formula; system; method; remark; ¹⁷O C_Q [MHz]
amorphous InGaZnO4; "O atom (bonded to 1 Ga and 3 Zn; 2.68 Å from the defect) at an O vacancy (charge +2; the missing O was bonded to 2 In and 2 Zn; nearest metals Zn at 2.0 Å, In at 2.2 Å, In at 2.5 Å, Zn at 2.6 Å and Ga at 3.1 Å)"; LAK on r2SCAN geometries; "such values missed their lab check; a learned potential made the glass; includes a lasting rearrangement of the glass"; -4.39